Simulation summary

Task: estimate the DFT (r2SCAN) result for Sc substituting for Nb in NbAu2 (space group P6/mmm) (1 in 9).
Answer: unit cell dimension a 4.667 Å, unit cell dimension c 2.756 Å, average nearest-neighbor distance at the 14-coordinate dopant site 3.011 Å and ΔV_atom/V_atom 0.679 %

Q: What does DFT (r2SCAN) give for an Au_Ag center (next to 8 Ag, 1 Pd and 3 Pt) in PtPd2Ag6 intermetallic (space group C2/m) (Au doping level: 4.17%)?
A: The unit cell dimension a is 8.966 Å, the unit-cell parameter b is 4.063 Å, the unit cell dimension c is 8.534 Å, the average nearest-neighbor distance at the 12-coordinate dopant site is 2.862 Å and the ΔV_atom/V_atom is 0.075 %.

Task: estimate the DFT (r2SCAN) result for Pt substituting for Al (site 2 of 2) in D022 TaAl3 (space group I4/mmm) (1 in 27).
Answer: unit cell dimension a 3.823 Å, unit cell dimension c 8.582 Å, average nearest-neighbor distance at the 12-coordinate dopant site 2.780 Å and ΔV_atom/V_atom 0.217 %

Q: What does DFT (r2SCAN) give for Sc4TiAs5 (space group I4/m)?
A: The unit cell dimension a is 8.543 Å, the unit cell dimension c is 5.411 Å, the crystal density is 5.065 g/cm3, the mean NN distance is 2.667 Å and the minimum nearest-neighbour distance is 2.636 Å.

Task: estimate the DFT (r2SCAN) result for an Al_Fe center (site 2 of 5) in Fe5Co2Ni intermetallic (space group R3m) (1 of 20 replaced).
Answer: unit cell dimension a 4.016 Å, unit cell dimension c 19.73 Å, average nearest-neighbor distance at the 8-coordinate dopant site 2.493 Å and ΔV_atom/V_atom 0.227 %

Q: What does DFT (r2SCAN) give for an Al_Cd center in magnesium cadmium zinc telluride (Mg2CdZnTe4) (space group Amm2) (1 of 4 replaced)?
A: The unit cell dimension a is 4.493 Å, the unit-cell parameter b is 9.194 Å, the unit cell dimension c is 12.64 Å, the average nearest-neighbor distance at the 4-coordinate dopant site is 2.671 Å and the ΔV_atom/V_atom is -0.498 %.

Task: estimate the DFT-PBEsol result for an Ag_Ni center in Fe2Co3Pt2Ni intermetallic (space group C2) (1 of 4 replaced).
Answer: unit cell dimension a 5.177 Å, unit-cell parameter b 5.178 Å, unit cell dimension c 7.690 Å, average nearest-neighbor distance at the 12-coordinate dopant site 2.645 Å and ΔV_atom/V_atom 1.690 %

Task: estimate the DFT (r2SCAN) result for an Ag_Pt center (11-fold site) in manganese platinum phosphide (MnPt5P) (space group P4/mmm) (1 of 20 replaced).
Answer: unit cell dimension a 3.922 Å, unit cell dimension c 6.935 Å, average nearest-neighbor distance at the 2-coordinate dopant site 2.580 Å and ΔV_atom/V_atom 0.649 %

Experimentally, AlB2 (P6/mmm) has a = 3.009, c = 3.262 Å (AlB2 type).
Q: What does DFT (r2SCAN) give for AlB2 (space group P6/mmm)?
A: The unit cell dimension a is 2.995 Å and the unit cell dimension c is 3.264 Å.

Task: estimate the DFT (r2SCAN) result for Cd substituting for Cu (site 3 of 3) in Cu5Si2S7 (space group P1) (1 in 10).
Answer: unit cell dimension a 5.314 Å, unit-cell parameter b 6.395 Å, unit cell dimension c 8.211 Å, average nearest-neighbor distance at the 4-coordinate dopant site 2.504 Å and ΔV_atom/V_atom 2.789 %

Q: What does DFT (r2SCAN) give for TaNb2CN2 (space group P3m1)?
A: The unit cell dimension a is 3.002 Å and the unit cell dimension c is 16.59 Å.

Q: What does DFT (r2SCAN) give for a Mo_Zr center in ZrNbRu2 intermetallic (space group P4/mmm) (1 of 8 replaced)?
A: The unit cell dimension a is 3.135 Å, the unit cell dimension c is 6.714 Å, the average nearest-neighbor distance at the 8-coordinate dopant site is 2.886 Å and the ΔV_atom/V_atom is 0.033 %.

Q: What does DFT (r2SCAN) give for hafnium titanium nitride (Hf5TiN6) (space group R32)?
A: The unit cell dimension a is 5.391 Å and the unit cell dimension c is 16.17 Å.

Task: estimate the DFT (r2SCAN) result for Hf2NbPd9 intermetallic (space group P4/mmm).
Answer: unit cell dimension a 3.965 Å and unit cell dimension c 11.94 Å

Task: estimate the DFT (r2SCAN) result for MoO3 (space group Pnna).
Answer: unit cell dimension a 5.623 Å, unit-cell parameter b 7.157 Å and unit cell dimension c 5.456 Å

Task: estimate the DFT (r2SCAN) result for Ti2Ru3Ni2Al3 intermetallic (space group P4mm).
Answer: unit cell dimension a 3.026 Å and unit cell dimension c 14.49 Å

Q: What does DFT-PBEsol give for a (100) thin film of Zn2Ge3O8 (ca. 10 Å thick, in the ordered crystal's own setting)?
A: The unit cell dimension a is 4.950 Å, the unit-cell parameter b is 5.706 Å, the mean NN distance is 1.881 Å and the separation of the outermost nuclei along the surface normal is 7.474 Å.

Q: What does DFT (r2SCAN) give for a Zn_Al center in AgAlGeO4 (space group I-4) (1 of 5 replaced)?
A: The unit cell dimension a is 5.061 Å, the unit cell dimension c is 7.813 Å, the average nearest-neighbor distance at the 4-coordinate dopant site is 1.934 Å and the ΔV_atom/V_atom is -0.071 %.

Task: estimate the DFT (r2SCAN) result for RbLiSnF6 (space group P312).
Answer: unit cell dimension a 5.341 Å, unit cell dimension c 6.132 Å, crystal density 3.564 g/cm3, mean NN distance 2.076 Å and minimum nearest-neighbour distance 1.976 Å

Q: What does DFT (r2SCAN) give for a S_P center (6-fold site) in cesium rubidium gold phosphide (CsRbAuP) (space group Amm2) (1 of 8 replaced)?
A: The unit cell dimension a is 6.424 Å, the unit-cell parameter b is 10.61 Å, the unit cell dimension c is 7.721 Å, the average nearest-neighbor distance at the 2-coordinate dopant site is 2.473 Å and the ΔV_atom/V_atom is -1.511 %.

In the lab, TaS2 (P-3m1) shows a = 3.35, c = 5.9 Å (1T).
Q: What does r²SCAN+D3(BJ) give for 1T-TaS2?
A: The unit cell dimension a is 3.362 Å and the unit cell dimension c is 5.921 Å.

Q: What does DFT (r2SCAN) give for SnSi7Ge8 (space group Pmm2)?
A: The unit cell dimension a is 3.968 Å, the unit-cell parameter b is 7.941 Å and the unit cell dimension c is 11.23 Å.

Task: estimate the r²SCAN+D3(BJ) result for a Se_S center (site 10 of 10) in tantalum tungsten sulfide (Ta2W3S10) (space group P1) (1 of 20 replaced).
Answer: unit cell dimension a 3.243 Å, unit-cell parameter b 6.380 Å, unit cell dimension c 14.16 Å, average nearest-neighbor distance at the 3-coordinate dopant site 2.527 Å and ΔV_atom/V_atom 0.842 %

Q: What does DFT (r2SCAN) give for Hf2Nb3C5 (space group C2/m)?
A: The unit cell dimension a is 5.559 Å, the unit-cell parameter b is 3.210 Å and the unit cell dimension c is 13.25 Å.